With DFT (r2SCAN), we obtain for Nd63Sc in Fm-3m, cubic (remark: 4f moments left out) a total magnetic moment per atom of 0.00 μB per atom. Calculations on NdCu9Sn4 in I4/mcm with DFT (r2SCAN) yield a volume of 16.1 Å^3/atom.